DFT results

Ti3V5Co8Cu3Si8 (Pmm2) by DFT-r2SCAN -> compression modulus 204 GPa
orthorhombic SrCuO2 by DFT-r2SCAN -> compression modulus 101 GPa
KYHgTe3 (Cmcm) by r2SCAN+rVV10 -> compression modulus 24 GPa
Pd5PtTe4 (C2) by DFT-PBEsol -> compression modulus 100 GPa
TiTa2CO2 (Amm2) by DFT-r2SCAN -> compression modulus 267 GPa
Rh2TiSn (I4/mmm) by DFT-r2SCAN -> compression modulus 203 GPa
AlCrO3 (R-3) by DFT-r2SCAN -> compression modulus 245 GPa
SmCuO2 (R-3m) by DFT-r2SCAN -> compression modulus 123 GPa
LiGdSi2N4 (Pca21) by DFT-r2SCAN -> compression modulus 158 GPa
Mg31Zn8GeO40 (P4/m) by DFT-r2SCAN -> compression modulus 170 GPa
CoNi3Pt2 (C2/m) by DFT-r2SCAN -> compression modulus 220 GPa
Be8Ge8P15N (P1) by DFT-r2SCAN -> compression modulus 94 GPa